First-principles data

At the one-shot HSE06 on r²SCAN+rVV10 orbitals and geometries level, a free-standing (101) film of 6 cation layers cut from tetragonal (P42/nmc) ZrO2 (indexed on a 3.6 × 3.6 × 5.2 Å cell, bare, doped with 1 Hf for Zr per 45 Å² cell, dopants in the second cation layer) (remark: not checked against measurements) shows a solution energy (taking up monoclinic HfO2 and giving off monoclinic ZrO2) of 0.055 eV per Hf.